Computed values

CaCrNpO6 (C2/c) by DFT (r2SCAN) => magnitude of the Cr spin magnetic moment with spin-orbit coupling 1.56 μB, magnitude of the Np spin magnetic moment with spin-orbit coupling 1.00 μB, total spin moment M_spin with spin–orbit coupling (SOC) 2.93 μB per formula unit
KAmO₄ (#15) by DFT (r2SCAN) => energy above the hull (EAH) 88 meV per atom, E_coh 4.36 eV/atom, theoretical density 6.18 g/cm³, heat of formation with spin-orbit effects included -2.089 eV/atom
NdTiGe (#129) by DFT (r2SCAN) => DOS at the Fermi level 0.73 per eV per atom
HfVZn₄ (#216) by DFT (r2SCAN) => avg. Bader vol. (Hf) 15.8 Å3, avg. Bader vol. (V) 14.0 Å3, avg. Bader vol. (Zn) 15.1 Å3